Computed values

With SevenNet-0 (machine-learned potential), we obtain for CdZrHfC (space group Amm2, No. 38) (shear strain of +1.12% between the [100] and [010] directions) a strain energy of 0.281 meV/atom and a shearing stress (τ) of 0.456 GPa.
With DFT-PBEsol, we obtain for sellaite (magnesium difluoride) (+3% biaxial strain in (110), no Poisson relaxation) a strain energy of 14.81 meV/atom and a mean in-plane stress σ$_{∥}$ (positive = tensile) of 6.688 GPa.
With MACE-MPA-0 (machine-learned potential), we obtain for W$_{3}$CrTa$_{4}$N$_{4}$ (space group I4mm, No. 107) (+1.5% equibiaxial strain in (001)) a strain energy of 8.312 meV/atom and a mean in-plane stress σ$_{∥}$ (positive = tensile) of 7.227 GPa.
Calculations on Mo$_{2}$NiSi$_{2}$ (space group C2/m, No. 12) (-1% uniaxial deformation along [001]) with PET-OMat-S (machine-learned potential) yield a strain energy of -0.148 meV/atom and a uniaxial tensile stress (negative in compression) of -0.246 GPa.
With DFT-r2SCAN, we obtain for stannite ZnCu$_{2}$GeTe$_{4}$ (shear strain of +3.38% between the [001] and [100] directions) a strain energy of 3.522 meV/atom and a shearing stress (τ) of 1.192 GPa.
With MS-B86bl, we obtain for Hg$_{2}$PoTe (space group P4/mmm, No. 123) (uniaxial ε_[110] = +3%, ε$_{⊥}$ = 0) (remark: doubtful) a strain energy of 6.794 meV/atom.
With DFT-HSE06, we obtain for Al$_{4}$BaO$_{7}$ (space group C2/c, No. 15) (uniaxial ε_[001] = +3.6%, ε$_{⊥}$ = 0) (remark: doubtful: two programs disagree under PBEsol) a strain energy of 10.56 meV/atom.
With DFT-r2SCAN, we obtain for Pd$_{3}$AuY$_{2}$ (space group P4mm, No. 99) (+0.5% uniaxial deformation along [100]) a strain energy of 0.099 meV/atom and a uniaxial tensile stress (negative in compression) of 0.324 GPa.
With HSE03, we obtain for A15 CoV$_{3}$ (+2% uniaxial deformation along [110]) a strain energy of 4.248 meV/atom and a uniaxial tensile stress (negative in compression) of 5.655 GPa.
Calculations on tetradymite-type Bi2Te2Se (space group R-3m) (+1.5% uniaxial strain along [1-100]) with MACE-MPA-0+D3(BJ) (machine-learned potential) yield a strain energy of 0.946 meV/atom and a uniaxial tensile stress (negative in compression) of 0.632 GPa.
With GAM, we obtain for CsAs$_{4}$N$_{3}$O$_{6}$ (space group P6/mmm, No. 191) (shear strain of +3.6% between the [1$\bar{1}$00] and [11$\bar{2}$0] directions) a strain energy of 2.726 meV/atom and a shearing stress (τ) of 1.280 GPa.
With DFT-PBEsol, we obtain for Pb4S3Te (space group C2/m) (+1.5% uniaxial strain along [100]) a strain energy of 0.932 meV/atom and a uniaxial tensile stress (negative in compression) of 0.750 GPa.